Calculations on Dy3Co3Cu (space group Cmcm) with DFT-r2SCAN yield a formation energy of -0.16 eV per atom.

With DFT-r2SCAN, we obtain for Ba3Sb2O6 (space group P-1) a formation energy of -2.40 eV per atom.